First-principles data

Crystal & Space group & System & Theory & Remark & Result \\
\hline
Ta$_2$MoSe$_4$Te$_2$ & P3m1, #156 & $\mathrm{V_{Ta}}$ (q = 0) center (site 1 of 2), supercell of 36 atoms & rVV10 & doubtful: the cells may differ in a second way, such as a distortion that only some of them made, so their differences needn't come from the stated change & density of states within about 0.4 eV of the Fermi level 0.603 states/eV per atom \\
ZrPtSe$_2$Te$_2$ & P3m1, #156 & - & r2SCAN+rVV10 & - & density of states within about 0.4 eV of the Fermi level 0.301 states/eV per atom \\
Ta5VSn2 & P-4m2 & - & HSE06 hybrid DFT & - & density of states within about 0.4 eV of the Fermi level 0.812 states/eV per atom \\
Sc$_3$Ag$_3$InSe$_8$ & R$\bar{3}$m, #166 & - & SCAN+rVV10 & - & density of states within about 0.4 eV of the Fermi level 0.426 states/eV per atom \\
YCu$_4$ & Fmmm, #69 & - & r2SCAN meta-GGA & - & density of states within about 0.4 eV of the Fermi level 0.434 states/eV per atom \\
CuMnSeTe & Cm, #8 & $\mathrm{Se_{i}}$ (q = 0) center, supercell of 32 atoms & DFT (PBEsol) & - & density of states within about 0.4 eV of the Fermi level 0.459 states/eV per atom; spin polarisation near the Fermi level 2.63 %; net spin moment of the cell 0.295 μB; largest spin moment on one atom 3.956 μB \\
SrPd$_2$ZnGa & I$\bar{4}$m2, #119 & $\mathrm{O_{i}}$ (q = 0) center, supercell of 25 atoms & HSE06 hybrid DFT & - & density of states within about 0.4 eV of the Fermi level 0.326 states/eV per atom \\
Ba$_3$Ag$_8$ & Immm, #71 & $\mathrm{Pd_{Ag}}$ center (site 1 of 4), 1 out of 24 & DFT (PBEsol) & doubtful: it relaxed to a cell whose proportions differ from the given one's by over 8% & density of states within about 0.4 eV of the Fermi level 0.396 states/eV per atom \\
Nb4InC2P & P-6m2 & Cl substituting for P, 1 in 4 & SOGGA & - & density of states within about 0.4 eV of the Fermi level 0.402 states/eV per atom \\
Fe6CoGe & R-3m & - & DFT (PBEsol) & - & density of states within about 0.4 eV of the Fermi level 0.828 states/eV per atom; spin polarisation near the Fermi level -21.06 %; largest spin moment on one atom 2.413 μB \\
Cu2ZrTe3 & C2/m & Br substituting for Te (next to 2 Cu and 2 Zr), 1 in 12 & DFT-LDA & - & density of states within about 0.4 eV of the Fermi level 0.270 states/eV per atom \\
Fe$_6$BSi$_2$ & P31m, #157 & $\mathrm{Si_{Fe}}$ (q = 0) center (14-fold site), supercell of 27 atoms & DFT (PBEsol) & - & density of states within about 0.4 eV of the Fermi level 0.721 states/eV per atom; spin polarisation near the Fermi level -41.09 %; net spin moment of the cell 30.38 μB; largest spin moment on one atom 2.175 μB \\
Pt2CuAl & P4/mmm & Li substituting for Pt, 1 in 16 & DFT (PBEsol) & - & density of states within about 0.4 eV of the Fermi level 0.210 states/eV per atom \\
Ti$_6$ZnBi & Pm$\bar{3}$, #200 & $\mathrm{Sb_{Bi}}$ center, 1 out of 4 & HSE03 & - & density of states within about 0.4 eV of the Fermi level 1.107 states/eV per atom \\
Zr2Ta2MoC5 & C2/m & neutral Zr vacancy, 30-atom cell & HSEsol+SOC & - & density of states within about 0.4 eV of the Fermi level 0.225 states/eV per atom \\
Y$_2$PdSe & R$\bar{3}$m, #166 & $\mathrm{Cl_{Se}}$ center, 1 out of 7 & r2SCAN meta-GGA & - & density of states within about 0.4 eV of the Fermi level 0.594 states/eV per atom \\
TiNi7 & P-6m2 & neutral Ti-on-Ni antisite (site 1 of 3), 24-atom cell & DFT (PBEsol) & - & density of states within about 0.4 eV of the Fermi level 1.261 states/eV per atom; spin polarisation near the Fermi level -2.15 %; net spin moment of the cell 0.393 μB; largest spin moment on one atom 0.071 μB \\
V$_4$C$_3$ & Cmmm, #65 & $\mathrm{H_{i}}$ (q = 0) center, supercell of 28 atoms & HSE06 hybrid DFT & - & density of states within about 0.4 eV of the Fermi level 0.405 states/eV per atom \\
Sc$_4$STe$_5$ & P$\bar{1}$, #2 & - & OFR2 & - & density of states within about 0.4 eV of the Fermi level 0.226 states/eV per atom \\
RhSb$_3$Se$_8$ & R$\bar{3}$m, #166 & - & LAK & - & density of states within about 0.4 eV of the Fermi level 0.365 states/eV per atom \\
ScCoCuSn & F$\bar{4}$3m, #216 & $\mathrm{Sn_{Sc}}$ (q = 0) center, supercell of 32 atoms & DFT (PBEsol) & doubtful: the cells may differ in a second way, such as a distortion that only some of them made, so their differences needn't come from the stated change & density of states within about 0.4 eV of the Fermi level 0.652 states/eV per atom \\
Y$_2$PdAuAl$_4$ & Amm2, #38 & - & TPSS & - & density of states within about 0.4 eV of the Fermi level 0.304 states/eV per atom \\
Ca$_2$Zn$_4$AlGe$_3$ & P$\bar{4}$m2, #115 & $\mathrm{V_{Ge}}$ (q = 0) center (4-fold site), supercell of 40 atoms & vdW-DF-cx & - & density of states within about 0.4 eV of the Fermi level 0.223 states/eV per atom \\
FeAl2 & Fd-3m & Sn substituting for Al (14-fold site), 1 in 16 & HSE06 hybrid DFT & - & density of states within about 0.4 eV of the Fermi level 0.288 states/eV per atom; spin polarisation near the Fermi level 16.30 %; net spin moment of the cell 14.14 μB; largest spin moment on one atom 2.287 μB \\